Compound	Symmetry	Case	Functional	Remark	Result
monoclinic HfO₂	-	hafnium monovacancy (VHf), charge -1, spin 1/2, about C1 symmetry, nucleus: O with 1 O at 1.32 Å and 1 Hf at 2.73 Å, part of the defect and with the most spin	hybrid DFT (HSE06)	the state is in doubt	a_iso(¹⁷O) -52.2 MHz; uniaxial hyperfine constant b of the oxygen-17 nucleus (A∥ = a + 2b) -110 MHz; ¹⁷O nuclear quadrupole coupling e²Qq/h 18.1 MHz; EFG asymmetry parameter η 0.63; Voronoi spin population of the atom 0.645 electrons; net s-electron spin within the atom's projector augmented-wave sphere 0.011 electrons
tetragonal SrTiO3	I4/mcm	vacancy of Sr, charge -1, spin 1/2, about C1 symmetry, nucleus: O with 2 Ti at 2.08 to 2.09 Å and 2 Sr at 2.72 to 2.78 Å, with the most spin	DD-PBE0 on HSE06 geometries	this charge is never the stable one; some of the distortion may be the host's own	a_iso(¹⁷O) -39.2 MHz; uniaxial hyperfine constant b of the oxygen-17 nucleus (A∥ = a + 2b) -116 MHz; ¹⁷O nuclear quadrupole coupling e²Qq/h -13.5 MHz; Voronoi spin population of the atom 0.785 electrons
bixbyite In₂O₃	-	oxygen monovacancy (VO), charge +1, spin 1/2, about C1 symmetry, nucleus: O with 4 In at 2.15 to 2.28 Å, 2.15 Å from the atom with the most spin	PBEsol on HSE06 geometries	probably depends on the cell's size	a_iso(¹⁷O) -49.7 MHz; uniaxial hyperfine constant b of the oxygen-17 nucleus (A∥ = a + 2b) -3.33 MHz; Voronoi spin population of the atom 0.034 electrons
alpha-quartz SiO₂	-	carbon–hydrogen complex (C_O–Hᵢ), charge 0, spin 1/2, about C1 symmetry, nucleus: O with 2 Si at 1.61 to 1.62 Å, 2.79 Å from the atom with the most spin	r²SCAN on HSE06 geometries	in a test radical the isotropic part was over 25% off the all-electron value	a_iso(¹⁷O) -3.91 MHz; uniaxial hyperfine constant b of the oxygen-17 nucleus (A∥ = a + 2b) -4.05 MHz